Compound  Space group  Method  Remark  Top optical phonon [cm-1]
NbZrSn$_2$O$_8$  P-4m2  MACE-MPA-0 (machine-learned potential)  without LO-TO splitting  640